cubic zinc-blende ZnO with 8.33% of the cations substituted by Ca, stress-free, one quasi-random Zn44Ca4O48 cell by r²SCAN+rVV10 -> effective coordination number of Zn 4.0, mean bond length of Zn 1.970 Å, effective coordination number of Ca 4.0, mean bond length of Ca 2.195 Å, effective coordination number of O 3.9, mean bond length of O 1.979 Å
Sr-doped layered hexagonal ZnO (4.17% of cation sites, layers held flat), stress-free, one quasi-random Zn46Sr2O48 cell by r²SCAN+rVV10 -> effective coordination number of Zn 4.3, mean bond length of Zn 2.023 Å, effective coordination number of Sr 4.9, mean bond length of Sr 2.331 Å, effective coordination number of O 4.2, mean bond length of O 2.027 Å
wurtzite Zn0.67Mg0.33O doped with Ce (2.08% of cation sites), charge-compensated by cation vacancies (2.08% of cation sites), stress-free, one quasi-random Zn30Mg16CeO48 cell by r²SCAN+rVV10 -> effective coordination number of Zn 4.0, mean bond length of Zn 1.971 Å, effective coordination number of Mg 4.0, mean bond length of Mg 1.960 Å, effective coordination number of Ce 4.3, mean bond length of Ce 2.200 Å
rock salt Zn0.67Mg0.33O with uncompensated vacancies on 2.08% of the O sites, stress-free, one quasi-random Zn32Mg16O47 cell by r²SCAN+rVV10 -> effective coordination number of Zn 5.8, mean bond length of Zn 2.126 Å, effective coordination number of Mg 6.0, mean bond length of Mg 2.101 Å, effective coordination number of O 6.0, mean bond length of O 2.117 Å